DFT results

[DFT-r2SCAN] strontium beryllium nitride (SrBe2N2) [I4/mcm], 600 K: cubic anharmonic force as a percentage of the harmonic force at classical thermal displacements = 20, Γ_4ph as a percentage of Γ_total for heat-carrying phonons = 14, coherence contribution to lattice thermal conductivity in percent = 6
[r2SCAN+U] Fe-langasite Sr3Fe3SbSi2O14, 300 K: cubic anharmonic force as a percentage of the harmonic force at classical thermal displacements = 16, Γ_4ph as a percentage of Γ_total for heat-carrying phonons = 22, coherence contribution to lattice thermal conductivity in percent = 44